Co8 Fe5 Mn3 (space group P4/mmm, No. 123) was studied in r2SCAN meta-GGA, where its enthalpy of formation equals -0.22 eV per atom. Eu1 Ga1 Ni1 (space group Pnma, No. 62) was studied in r2SCAN meta-GGA, where its modulus of rigidity (G) equals 26 GPa and its elastic modulus (E) equals 70 GPa. F6 Hf1 Ra1 (space group R-3, No. 148) was studied in r2SCAN+rVV10, where its average volume per atom equals 15.2 Å^3/atom. Cs2KAlF6 (space group R-3m) was studied in r2SCAN meta-GGA, where its volumetric mass density equals 3.98 g/cm^3, its E_compound − E_competing phases equals 40 meV atom⁻¹ and its crystal binding energy relative to isolated atoms equals 4.53 eV per atom. NaFeO3 (space group Fddd) was studied in r2SCAN+U, where its highest magnetic moment on any atom equals 2.74 Bohr magnetons, its magnetization equals 0.00 T and its ferromagnetic stabilization energy relative to the lowest competing magnetic order equals -87 meV per magnetic atom. F6 Hf1 Mg1 (space group P312, No. 149) was studied in r2SCAN0, where its calculated bandgap equals 10.76 eV. Co1 O8 Rb1 S2 (space group P-1, No. 2) was studied in r2SCAN+U, where its volumetric mass density equals 3.32 g/cm^3 and its E_compound − E_competing phases equals 5 meV atom⁻¹. Ag1 F6 Fe1 Li1 (space group Pc, No. 7) was studied in a test of r2SCAN's magnetic order (no splitting calculated), where its HSE06 mean altermagnetic band splitting equals 0.000 eV. O6 Sr1 Ta2 (space group P4/mmm, No. 123) was studied in r2SCAN, with faces that PET-OMat relaxed and DFT didn't, where its formation energy ΔEf of a 5 nm nanocrystal, based on slabs optimized with a machine-learning force field alone equals -3.173 eV per atom. Within r2SCAN meta-GGA, CsCoO2 (space group Fd-3m) is found to have an average volume per atom of 18.5 Å^3/atom. Mn5 N4 Ti1 (space group P4/mmm, No. 123) was studied in r2SCAN meta-GGA (remark: the magnetic order is undecided), where its net magnetic moment μ equals 0.00 μB/atom. Within r2SCAN meta-GGA, Cd1 Lu3 (space group P63/mmc, No. 194) is found to have a volumetric mass density of 10.07 g/cm^3, a crystal binding energy relative to isolated atoms of 3.62 eV per atom and a D(EF) of 0.894 per eV per atom. Within DFT (PBE), Ge1 Hf1 (space group Fm-3m, No. 225) is found to have an enthalpy of formation of -0.58 eV per atom. TlZnBr3 (space group Pm-3m) was studied in r2SCAN+rVV10, where its average volume per atom equals 27.4 Å^3/atom. Within r2SCAN meta-GGA, Ca3Th2Ti2N6 (space group I4/mmm) is found to have an average volume per atom of 18.3 Å^3/atom. Na1 Nb1 Se2 (space group P63/mmc, No. 194) was studied in r2SCAN+rVV10, Reuss's bound at 300 K, where its bulk modulus in the Reuss approximation at room temperature from the r2SCAN meta-GGA equals 67 GPa. Within r2SCAN meta-GGA, O2 Pa1 Ti2 (space group Cmmm, No. 65) is found to have an average volume per atom of 13.2 Å^3/atom. Fe5 N1 (space group I4/m, No. 87) was studied in r2SCAN meta-GGA, where its volumetric mass density equals 7.44 g/cm^3, its E_compound − E_competing phases equals 82 meV atom⁻¹, its crystal binding energy relative to isolated atoms equals 4.68 eV per atom and its D(EF) equals 0.59 per eV per atom. Within r2SCAN meta-GGA, ordered Cs0.5Li0.5F (space group C2/c, No. 15) is found to have an occupied Cs p-band center of -4.90 eV and an energy of the F p band bottom relative to the Cs p band top of 2.69 eV. Within r2SCAN meta-GGA, SrIr (space group P63/mmc) is found to have an average volume per atom of 27.5 Å^3/atom. Within DFT (PBE), Cs2 Hg1 Pt1 (space group P-3m1, No. 164) is found to have an average volume per atom of 42.7 Å^3/atom. Within r2SCAN meta-GGA, B2 Fe1 Gd1 (space group Pnma, No. 62) is found to have an enthalpy of formation of -0.37 eV per atom. Within HSE06 hybrid DFT, Bi1 Br3 O3 Y2 (space group Pmmn, No. 59) is found to have a calculated direct gap Eg^dir of 4.65 eV. Within HSE06 hybrid DFT, Ba1 O6 Sr2 W1 (space group I-4, No. 82) is found to have a calculated bandgap of 4.50 eV.